Calculated properties

Within a mean-field microkinetic model on rev-vdW-DF2 (worse than guessing on published processes), thermal ALD of CuAl2 on Al-terminated θ-CuAl2(001) from Cu(dmap)2, then Al(N(CH3)2)3, then H2 (doses: 10 Pa for 2 s then 100 Pa for 10 s then 100 Pa for 10 s, with 5 s purges, dmap: 1-dimethylamino-2-propoxide) (remark: this model missed its lab check; the precursor already loosens a ligand as it lands; the model has no sink for the precursor's carbon, so any that stays limits growth; saturation is unsure, as dense layers rebuild the surface; no growth of CuAl2, with solid C favoured; that may be false, as this functional puts deposition too far uphill) is found to have a net Al deposition per ALD cycle at 200 °C of 0.00 atoms/nm², a net Cu deposition per ALD cycle at 200 °C of 0.036 atoms/nm² and a net Cu deposition per ALD cycle at 300 °C of 0.017 atoms/nm².